compound & symmetry & theory & result \\
\hline
ZrInAl & I41/amd & r2SCAN & ε″ (interband, 3 eV) 17; ε″ (interband, 5 eV) 12 \\
CaCuZn & Pmma & r2SCAN & N(E$_{F}$) 0.50 per eV per atom \\
ScMnGe & Pnma & r2SCAN & magnetic moment 0.00 μB per atom \\
TiW$_{2}$ & I4/mmm & r2SCAN & number of 3d electrons per titanium atom in filled states 2.9; occupied Ti 3d band center relative to the Fermi level -1.47 eV; number of 5d electrons per tungsten atom in filled states 5.0; occupied W 5d band center relative to the Fermi level -2.15 eV \\
K3AlO3 & C2/m & r2SCAN + spin-orbit coupling & spin splitting of the valence band 0.00 meV; linear-in-k valence-band spin-splitting parameter 0.00 eV Å; spin-orbit-induced spin splitting in the conduction band 0.00 meV; conduction-band spin-splitting coefficient α 0.00 eV Å \\
Li$_{3}$InF$_{6}$ & P2$_{1}$/c & r2SCAN & heat of formation -3.00 eV atom⁻¹ \\
BaYFe$_{4}$O$_{7}$ & P2$_{1}$ & r2SCAN+U & average electron effective mass 20.00 m_0 \\
Rb$_{4}$Tb$_{3}$NpS$_{8}$ & R-3m & r2SCAN+rVV10 & conduction-band density-of-states effective mass 0.58 m_0; N$_{C}$ (300 K) 1.1e+19 per cm³; energy offset of the next same-spin conduction band 0.01 eV; ΔE from CBM to opposite-spin CBM 0.13 eV; effective mass of holes 2.1 m_0; hole density-of-states effective mass 2.6 m_0 \\
Ag2AsS3 & Imm2 & r2SCAN & heat of formation -0.12 eV atom⁻¹ \\
Ca$_{3}$Al$_{2}$Sb$_{4}$ & C2/c & r2SCAN+rVV10 & electric field gradient V$_{zz}$ at Al 0.62 ×10²¹ V/m²; (V$_{xx}$ − V$_{yy}$)/V$_{zz}$ at the Al site 0.76; absolute value of eQV_zz/h at the aluminum nucleus 2.21 MHz; position of the highest-frequency peak in the aluminum NQR spectrum 0.608 MHz \\
Ba$_{6}$N$_{3}$H$_{2}$Cl & P-3m1 & r2SCAN+rVV10 & distance to the convex hull 14 meV/atom; cohesive energy (E$_{coh}$) 3.84 eV atom⁻¹; density ρ 5.05 g cm⁻³ \\
Ag$_{2}$TeO$_{5}$ & Cc & HSE06 & calculated band-gap energy 1.29 eV \\
C2H9ClFeN3O3S & P-1 & HSE06 & calculated min. direct gap 2.55 eV; calculated E$_{g}$ (with SOC) 2.54 eV \\
BaAg$_{2}$SiO$_{4}$ & I-42m & r2SCAN & conduction-band density-of-states effective mass 0.36 m_0; N$_{C}$ (300 K) 5.5e+18 per cm³; CB1–CB2 separation 2.66 eV; effective mass of holes 1.1 m_0; hole density-of-states effective mass 1.1 m_0; effective density of states in the valence band at room temperature 3e+19 per cm³ \\
Y$_{6}$Co$_{2}$Cu & Immm & r2SCAN & mean Y Bader volume 21.6 Å^3; mean Co Bader volume 27.3 Å^3; mean Cu Bader volume 34.6 Å^3 \\
HfNb$_{15}$ & Pm-3m & r2SCAN & ε″ (interband, 3 eV) 18; ε″ (interband, 5 eV) 19 \\
Zr10CoSb5 & I422 & r2SCAN & saturation magnetisation μ_0M_s 0.052 T; P(E$_{F}$) 5 % \\
triclinic KGdMo$_{2}$O$_{8}$ & - & r2SCAN & heat of formation -2.62 eV atom⁻¹ \\
NiInZrS3 & P21/m & r2SCAN & PDOS(E$_{F}$) of nickel 3d orbitals per eV per atom of Ni 1.06; PDOS(E$_{F}$) of indium 5s orbitals per eV per atom of In 0.099; PDOS(E$_{F}$) of indium 5p orbitals per eV per atom of In 0.038; PDOS(E$_{F}$) of zirconium 4d orbitals per eV per atom of Zr 0.17; PDOS(E$_{F}$) of sulfur 3p orbitals per eV per atom of S 0.17 \\
Ba2MgZn4In3 & P-4m2 & r2SCAN & bandwidth of hyperbolic dispersion 0.00 eV; avg. Im ε$_{inter}$ for λ from 800 to 2500 nm 27 \\
Tl$_{2}$HBr$_{3}$ & C2/c & r2SCAN+rVV10 shifted to the HSE06 gap & photon energy hν at the 1 per micron onset of direct absorption 3.45 eV; calculated absorption edge offset above E$_{g}$ 0.14 eV; photon energy hν at the 10 per micron onset of direct absorption 4.12 eV; absorption coefficient at 589 nm from direct transitions 0.00 per μm; theoretical maximum power conversion efficiency of a 0.5 μm thick solar cell from direct absorption 1.5 % \\
ScIrGa & P-62m & r2SCAN & electric field gradient V$_{zz}$ at Sc 1.10 ×10²¹ V/m²; (V$_{xx}$ − V$_{yy}$)/V$_{zz}$ at the Sc site 0.84; absolute value of eQV_zz/h at the scandium nucleus 5.84 MHz; position of the highest-frequency peak in the scandium NQR spectrum 1.16 MHz; electric field gradient V$_{zz}$ at Ga -2.16 ×10²¹ V/m²; (V$_{xx}$ − V$_{yy}$)/V$_{zz}$ at the Ga site 0.03 \\
C5H3NO3S & Pna21 & r2SCAN+rVV10 & heat of formation -0.12 eV atom⁻¹ \\
C$_{14}$H$_{11}$LiO$_{4}$ & P-1 & r2SCAN+rVV10 & m* of holes at 4° from the a-axis 1.6 m_0; hole effective mass m$_{h}$* at 14° from the b* axis 6.2 m_0; m$_{h}$* (14° from c) 12 m_0 \\